DFT results

A surface Ta atom (bonded to H and 3 N, and to C of the adsorbate; level with the adsorbate-free surface's top heavy atom; one of 2 alike) beside reacted EtSH (split into C2H5 (on Ta), S (on Ta) and H (on Ta)) on bare θ-TaN(0001), ending in Ta (θ = 1.12 nm⁻²) was studied in r2SCAN ΔSCF on r2SCAN+rVV10 geometries (remark: its lab check passed, but had no case like this; the surface is metastable, as it has a lower form; other products may be lower), where its binding energy offset of the tantalum 4f7/2 photoemission peak from the substrate's own peak equals -0.93 eV, its initial-state component of the Ta 4f7/2 binding energy shift with respect to the substrate line equals -0.54 eV and its Ta 4f7/2 final-state shift vs. the substrate line equals -0.39 eV.